DFT results

formula  space group  system  method  remark  E_vac − E_VBM [eV]  experiment
K6O2Se  P-31m  (11-20) face, 6.9-Å-thick slab  GGA-PBEsol  -  2.11  -
CsYbS2  R-3m  (11-20) surface, 4.0 Å film  HSE  4f levels left out  5.64  -
Rb2HgO2  I4/mmm  (110) surface, 5.8 Å film  GGA-PBEsol  -  3.73  -
CsReCl6  R-3  (11-20) surface, 9.3 Å film  r²SCAN  -  6.52  -
Mo2S2SeTe  Pm  atomically thin sheet, 3L  rVV10  doubtful  4.10  -
Mg2TaN3  -  (100)-oriented film, t_film ≈ 10 Å, surface ∥ parent {11-20}_hex, Cd replacing the outermost Mg  GGA-PBEsol  -  5.17  -
Ge2SeTe  Cm  (010) face, 10.1-Å-thick slab  r²SCAN  -  5.04  -
CsCdAs  -  (100)-oriented film, thickness t ≈ 9 Å (ordered-cell indices), Sb substitution at the outermost As sites  HISS  -  3.30  -
Mg2AuGaSe4  I-42m  (100) face, 5.9-Å-thick slab  HSE  -  6.54  -
CsRbLa2O4  P-6m2  (11-20) surface, 9.3 Å film  r2SCAN+D4  -  2.71  -
SrCaSb  I4/mmm  (100) face, 4.8-Å-thick slab  GGA-PBEsol  -  2.56  -
GaAl2BN4  I-4  (100) surface, 4.2 Å film  r²SCAN  -  5.47  -
MgPb2S2Se  P-3m1  (11-20) face, 8.1-Å-thick slab  HSE  -  5.33  -
Ta2AlO6  P4_2/mnm  (001) face, 17.9-Å-thick slab  r²SCAN  -  5.14  -
CsO4Br  I4_1/amd  (001) face, 11.1-Å-thick slab  GGA-PBEsol  -  7.32  -
tin disulfide  R-3m  atomically thin sheet, 2L  HSE12s  -  7.47  SnS2 (P-3m1): ionisation energy = 6.44 eV (single crystal, 300 K, slight surface contamination, possible band bending, XPS)
SrGaAlSe4  P4/nbm  (100) surface, 3.8 Å film  TASK  -  6.12  -
UCdO4  Cmmm  (010) surface, 3.5 Å film  HSEsol  -  7.67  -
half-Heusler ScNiBi  F-43m  (110) face, 8.7-Å-thick slab  GGA-PBEsol  -  3.80  -
LaAgO  P4/nmm  (100) face, 12.0-Å-thick slab  r²SCAN  -  2.22  -
RbGeSbBr6  P312  (11-20) face, 7.2-Å-thick slab  r²SCAN  -  6.34  -
Cd3Hg2S4Se  I-4m2  (100) face, 8.3-Å-thick slab  DFT-LDA  -  5.70  -
MgTl2SiTe4  I-42m  (100) surface, 8.3 Å film  GGA-PBEsol  -  5.40  -
Sr2ZnPBi  Cmc2_1  (110) face, 8.5-Å-thick slab  DFT-LDA  -  2.88  -